[DFT-r2SCAN] La2MnCo3Ge4 in No. 21: mean distance from Co to its 4 nearest neighbours = 2.388 Å
[MACE-MPA-0 (machine-learned potential)] Mg2CaBN3 in No. 194, -0.5% biaxial strain in the (0001) plane: energy relative to the unstrained cell = 0.450 meV/atom, mean in-plane stress, positive in tension = -1.010 GPa